r2SCAN+rVV10//rev-vdW-DF2 run on Ru(10-15): cyclo[C(CH2CH3)CH2CH2CH2CH2]* → cyclo[C(CH2CH3)CH2CH2CH2CH]* + H* (remark: not checked against measurements) finished: reaction energy (each species adsorbed separately) = -0.89 eV